Calculated properties

Crystal; Space group; Case; Method; Remark; Result
BN (boron nitride); F-43m; Al on the B site, with the pure elements as reservoirs; rev-vdW-DF2 with HSE06 band edges; not checked against measurements; "formation energy ΔE_f with the Fermi level at the center of the bandgap 2.60 eV; favored charge state for the Fermi level at the gap center 0.00 e"
amorphous SiO2 surface with an OH density of 4.1 nm⁻²; -; "reaction [C5H9O2]* + MoCl5 → Cl* + [C5H9O2]MoCl4 at a full inhibitor layer of pivalic acid (bound by tBuCOOH + OH* → C5H9O2* + H2O; 2.8 per nm²), less one molecule per cell,, 1.45 nm² cell"; optB88-vdW//r²SCAN+rVV10; "not checked against measurements; a higher saddle may lie on the way; an unconfirmed saddle; one patch of a glass that a learned potential made; the slab has a lower form"; "E_TS − E(separated reactants) 1.12 eV; transition-state energy relative to the adsorbed state 2.32 eV"
NiSi2; Fm-3m; free-standing 0.45 nm thick (100) film, 3 atomic layers, both faces Si-terminated, 300 K, current along [011]; RPBE on rescaled r²SCAN geometries; not checked against measurements; "ballistic Landauer conductance per unit width at μ − E_F = -0.2 eV 8.41 G₀/nm; ballistic Landauer conductance per unit width at μ − E_F = -0.1 eV 8.65 G₀/nm; ballistic Landauer conductance per unit width at μ − E_F = +0.1 eV 8.84 G₀/nm; ballistic Landauer conductance per unit width at μ − E_F = +0.2 eV 8.75 G₀/nm"
amorphous oxide with a metal composition of In:Ga:Zn = 1:2:1; -; "O atom (bonded to 1 Ga and 2 Zn; to 1 Ga and 3 Zn without the defect; 2.41 Å from the defect) at interstitial H (charge +1; as a hydroxyl; nearest metals Zn at 2.3 Å, Ga at 2.5 Å, In at 2.7 Å, Zn at 2.8 Å and Ga at 3.0 Å)"; r2SCAN; "not checked against measurements; a learned potential made the glass; includes a lasting rearrangement of the glass; without the cell's charged background, about 0.2 eV higher per unit of positive charge; with the core hole its sign may differ"; "initial-state O 1s core-level binding energy shift relative to the O average in the defect-free film -0.52 eV; change in the atom's initial-state O 1s binding energy on introducing the defect -0.53 eV"
aqueous oxidation of the Si-C bond of Si(OH)3-CH2SiH3 (a cluster model of SiC or SiCO) by peracetic acid; -; 3 further explicit waters, etchant at 1 mol/L, multistep oxidation; LC-ωPBE-D3(BJ)/SMD//B3LYP-D4; this method missed its lab check; "Gibbs energy of activation at 25 °C taken as the largest increase from the reactants or any preceding minimum 181.0 kJ mol⁻¹; log10(k_Eyring/s⁻¹) per bond at 25 °C with 1 mol/L etchant -18.9"
clean RuAl(110); -; "F atom (in F4W; bonded to W; one of 2 alike) of reacted WF6 (split into F4W (on Al and Ru) and 2 × F (on Al and Ru)), coverage 1.00 per nm²"; r²SCAN+rVV10; other products may be lower; "r(F-W) 1.86 angstrom; vertical offset Δz from the highest non-H atom of the pre-adsorption surface 3.0 angstrom"
monoclinic HfO2; P21/c; Ru on Hf's site, charge -3, spin 1/2, about C1 symmetry, nucleus: O with 3 Hf at 2.04 to 2.13 Å, 3.14 Å from the atom with the most spin; HSE06; "this charge is never the stable one; the sign means little, as η is near 1"; "nuclear quadrupole coupling constant of ¹⁷O 0.72 MHz; EFG asymmetry parameter η 0.99"
CH3F adsorbed on the hydroxylated (0001) surface of α-Al2O3, with 15.3 bridging OH groups per nm²; -; coverage 0.73 per nm², intact; RPBE-D3//r²SCAN+rVV10; not checked against measurements; electronic adsorption energy ΔE_ads, exothermic negative -0.32 eV
the reaction Rh(CH2CHCHCH2)(Cp)* + O* → Rh(cyclo[CCHCHCHCH])(CH2CHCHCH2)* + OH* on Rh(211); -; -; RPBE//rev-vdW-DF2; DFT didn't follow the whole path; activation barrier with respect to the separately adsorbed reactants 1.72 eV
amorphous Ga2O3 (a-Ga2O3); -; "O atom (bonded to 4 Ga; 2.63 Å from the defect) at interstitial H (charge -1; as H on metal; nearest metals Ga at 1.6 Å, Ga at 2.4 Å, Ga at 2.6 Å, Ga at 2.9 Å and Ga at 2.9 Å)"; r2SCAN; "not checked against measurements; a learned potential made the glass; the structure isn't a minimum in HSE06; usually not the lowest form at this charge; without the cell's charged background, about 0.2 eV higher per unit of positive charge; with the core hole its sign may differ"; "initial-state O 1s core-level binding energy shift relative to the O average in the defect-free film 0.54 eV; change in the atom's initial-state O 1s binding energy on introducing the defect 0.16 eV"
anatase TiO2; I41/amd; Fe on Ti's site, charge 0, spin 2, about D2d symmetry, nucleus: Fe with 6 O at 1.83 to 1.98 Å, part of the defect and with the most spin; HSE06; "transition-metal guests' couplings missed their lab check; the orbital term is left out, and may be large"; "isotropic hyperfine constant a of iron-57 -19.8 MHz; ⁵⁷Fe dipolar hyperfine parameter A_dip (A∥ = A_iso + 2A_dip) -3.79 MHz"
Si(100)-(2×1):Cl with one Cl on each dimer atom; -; "etch step Cl2(g) → Cl (held as an anion, near the surface but with no covalent bond to it) + Cl (on the site's own Si and its neighbour Si), with the surface's Si-Si (the named bond) parted (the first reaction of Cl2 near the Si-Si dimer bond of (*Ge)2(*SiCl)SiCl; Ge in place of two of the site's Si neighbours), 1.18 nm² cell"; RPBE//r²SCAN+rVV10; not checked against measurements; "E_ads of the reactant prior to reaction (more negative = stronger binding) 0.11 eV; reaction energy from the separated reactants to the product 0.83 eV"
reaction Cu(iPr-amd)* → Cu(CH3CH(CH2)NC(CH3)NCH(CH3)CH3)* + H* on Al-terminated θ-CuAl2(001) precovered with 15.9 Al per nm²; -; 1.83 nm² cell, iPr-amd: N,N'-diisopropylacetamidinate; harmonic transition-state theory on RPBE//rev-vdW-DF2; may be too fast, as any rise to the separated fragments isn't counted; "log₁₀ of the forward rate constant k_f (s⁻¹) at 200 °C -7.9; log₁₀ of the forward rate constant k_f (s⁻¹) at 300 °C -4.3; log₁₀ of the forward rate constant k_f (s⁻¹) at 400 °C -1.8; common logarithm of the reaction probability per molecule striking the surface from the gas at 300 °C 0.0"
isolated neutral Sc–Mo atom pair; -; lowest electronic state found, relative to the separate atoms; scalar-relativistic r²SCAN; not checked against measurements; interaction potential at an internuclear distance of 2 Å -1.422 eV
Mo(111) with adsorbed Al(CH3)Cl; -; -; RPBE//rev-vdW-DF2; "the same calculation in rev-vdW-DF2 missed its lab check; some starts fell apart, so it may be short-lived"; E_f (vs. Al(s), CH4(g), HCl(g), H2(g)) -2.25 eV
H⁻ formation from gas-phase SbHF⁻ by neutral loss of SbF; -; -; ωB97M-V//ωB97X-D3(BJ); not checked against measurements; 0 K dissociation energy 3.19 eV